Calculated properties

1. low-density a-InGaZnO4 model with ρ = 5.53 g·cm⁻³, O atom (bonded to 1 In, 1 Ga and 1 Zn; 2.56 Å from the defect) at an O vacancy holding two H (charge +2; as one H on metal and a hydroxyl; the missing O was bonded to 1 In and 2 Ga; nearest metals Ga at 1.7 Å, In at 2.2 Å, Ga at 2.5 Å, Zn at 3.0 Å and Ga at 3.5 Å): LAK on r2SCAN geometries (remark: such values missed their lab check; a learned potential made the glass) quadrupole coupling C_Q of ¹⁷O 3.96 MHz
2. a-In–Ga–Zn–O with cation ratio In:Ga:Zn = 2:1:1, O atom (bonded to 2 In and 1 Zn; 3.57 Å from the defect) at interstitial H (charge -1; as H on metal; nearest metals Zn at 1.6 Å, In at 2.1 Å, Ga at 2.7 Å, Zn at 2.8 Å and In at 3.2 Å): DFT (r2SCAN) (remark: such values missed their lab check; a learned potential made the glass; usually not the lowest form at this charge) quadrupole coupling C_Q of ¹⁷O 2.57 MHz, field-gradient asymmetry η 0.22
3. a-In–Ga–Zn–O with cation ratio In:Ga:Zn = 4:2:3, O atom (bonded to 1 In, 1 Ga and 1 Zn; 1.96 Å from the defect) at interstitial H (charge +1; as a hydroxyl; nearest metals Zn at 2.5 Å, In at 2.6 Å, In at 2.9 Å, In at 3.1 Å and Ga at 3.2 Å): DFT (r2SCAN) (remark: such values missed their lab check; a learned potential made the glass) quadrupole coupling C_Q of ¹⁷O 4.01 MHz, field-gradient asymmetry η 0.73